Calculated properties

Formula  System  Functional  Remark  Result
surface reaction CH2C(O)CHC(C)O_ads → CHC(O)CHC(C)O_ads + H_ads on single-crystal Mo(111)  -  harmonic transition-state theory on r2SCAN+rVV10//rev-vdW-DF2  the same calculation in rev-vdW-DF2 missed its lab check on barriers  base-10 logarithm of the forward reaction rate constant in s⁻¹ at 200 °C 1.4; base-10 logarithm of the forward reaction rate constant in s⁻¹ at 300 °C 3.5; base-10 logarithm of the forward reaction rate constant in s⁻¹ at 400 °C 5.0; log10 of the reverse rate constant in s⁻¹ at 300 °C, per site at unit coverages 2.9
*HCOOH → *CHOH + *O on CO*-precovered Rh(111), 9.9 CO* nm⁻²  1.01 nm² cell  harmonic transition-state theory on optB88-vdW//rev-vdW-DF2  the same calculation in rev-vdW-DF2 missed its lab check on clean surfaces' barriers; the barrier may be too high, as the path starts above the reactants' lowest state  base-10 logarithm of the forward reaction rate constant in s⁻¹ at 200 °C -9.3; base-10 logarithm of the forward reaction rate constant in s⁻¹ at 300 °C -5.7; base-10 logarithm of the forward reaction rate constant in s⁻¹ at 400 °C -3.1; log10 of the reverse rate constant in s⁻¹ at 300 °C, per site at unit coverages 4.5; log10 γ (reaction probability per gas-phase collision with the surface, no blocking by the layer, 300 °C) -14.5
the reaction Ru(C2H5)Cp(CO)2* → Ru(C2H4)Cp(CO)2* + H* on Ru(0001) precovered with 3.1 C2H5 per nm²  1.59 nm² cell  harmonic transition-state theory on r2SCAN+rVV10//rev-vdW-DF2  the same calculation in rev-vdW-DF2 missed its lab check on clean surfaces' barriers; the barrier may be too high, as the path starts above the reactants' lowest state; may be too fast, as any rise to the separated fragments isn't counted  base-10 logarithm of the forward reaction rate constant in s⁻¹ at 200 °C 2.2; base-10 logarithm of the forward reaction rate constant in s⁻¹ at 300 °C 4.1; base-10 logarithm of the forward reaction rate constant in s⁻¹ at 400 °C 5.4; log10 γ (reaction probability per gas-phase collision with the surface, no blocking by the layer, 300 °C) 0.0
surface reaction AlH(CH3)2Br* + TiBr3* ⟶ Al(CH3)2Br* + TiHBr3* on the Al-terminated Al3Ti(110) slab  -  harmonic transition-state theory on RPBE//rev-vdW-DF2  the program warned about an electronic state; the path may rise further; only an estimate, as no saddle converged; further bonds break past the saddle  log10 of the forward reaction rate per site in s⁻¹ at unit coverages and 200 °C 6.0; log10 of the forward reaction rate per site in s⁻¹ at unit coverages and 300 °C 7.2; log10 of the forward reaction rate per site in s⁻¹ at unit coverages and 400 °C 8.1
CH2C* → CHC* + H* on the Si-terminated (10-11) surface of hexagonal MoSi2  -  harmonic transition-state theory on r2SCAN+rVV10//rev-vdW-DF2  the same calculation in rev-vdW-DF2 missed its lab check on barriers  base-10 logarithm of the forward reaction rate constant in s⁻¹ at 200 °C -0.2; base-10 logarithm of the forward reaction rate constant in s⁻¹ at 300 °C 2.1; base-10 logarithm of the forward reaction rate constant in s⁻¹ at 400 °C 3.7; log10 of the reverse rate constant in s⁻¹ at 300 °C, per site at unit coverages -0.2
adsorbed-state conversion of Ti(NH3)I into Ti(NH2)(HI) on (100)-oriented TiN with nitrogen/titanium surface termination  -  harmonic transition-state theory on r2SCAN+rVV10//rev-vdW-DF2  the same calculation in rev-vdW-DF2 missed its lab check on barriers; the barrier may be too low, as DFT didn't follow the whole path  base-10 logarithm of the forward reaction rate constant in s⁻¹ at 200 °C -11.5; base-10 logarithm of the forward reaction rate constant in s⁻¹ at 300 °C -7.1; base-10 logarithm of the forward reaction rate constant in s⁻¹ at 400 °C -4.0; base-10 logarithm of the reverse reaction rate constant in s⁻¹ at 300 °C 4.0
cyclo[C(CH2CH3)(SiI2)CHCHCHCH]* → EtCp* + SiI2* on Ni/Si-terminated NiSi(111)  -  harmonic transition-state theory on r2SCAN+rVV10//rev-vdW-DF2  the same calculation in rev-vdW-DF2 missed its lab check on barriers  base-10 logarithm of the forward reaction rate constant in s⁻¹ at 200 °C 7.2; base-10 logarithm of the forward reaction rate constant in s⁻¹ at 300 °C 8.3; base-10 logarithm of the forward reaction rate constant in s⁻¹ at 400 °C 9.1
surface reaction HCHO_ads → HCO_ads + H_ads on single-crystal Ir(111)  -  harmonic transition-state theory on optB88-vdW//rev-vdW-DF2  the same calculation in rev-vdW-DF2 missed its lab check on barriers; the saddle is mainly another motion than the bond's breaking  base-10 logarithm of the forward reaction rate constant in s⁻¹ at 200 °C 11.4; base-10 logarithm of the forward reaction rate constant in s⁻¹ at 300 °C 11.7; base-10 logarithm of the forward reaction rate constant in s⁻¹ at 400 °C 11.9; log10 of the reverse rate constant in s⁻¹ at 300 °C, per site at unit coverages 4.8; log10 of the probability of reaction per surface impingement from the gas at 300 °C 0.0
bond cleavage in CH2CH* yielding CH2C* and H* on the Mo/N-terminated (001) facet of β-phase Mo2N  -  harmonic transition-state theory on optB88-vdW//rev-vdW-DF2  the same calculation in rev-vdW-DF2 missed its lab check on barriers  base-10 logarithm of the forward reaction rate constant in s⁻¹ at 200 °C 11.8; base-10 logarithm of the forward reaction rate constant in s⁻¹ at 300 °C 12.0; base-10 logarithm of the forward reaction rate constant in s⁻¹ at 400 °C 12.1; log10 of the reverse rate constant in s⁻¹ at 300 °C, per site at unit coverages 6.8
loss of C2H5 from Al(C2H5)3* to give Al(C2H5)2* + C2H5* on Al-terminated θ-CuAl2(001) already covered by 4.1 C2H5 per nm²  1.46 nm² cell  harmonic transition-state theory on rev-vdW-DF2  this method missed its lab check on clean surfaces' barriers; the surface itself rearranges; the layer rearranges into a higher form than its reference, and a lower one may exist; getting through the layer probably has a higher barrier; may be too fast, as any rise to the separated fragments isn't counted  base-10 logarithm of the forward reaction rate constant in s⁻¹ at 200 °C 8.5; base-10 logarithm of the forward reaction rate constant in s⁻¹ at 300 °C 8.8; base-10 logarithm of the forward reaction rate constant in s⁻¹ at 400 °C 9.1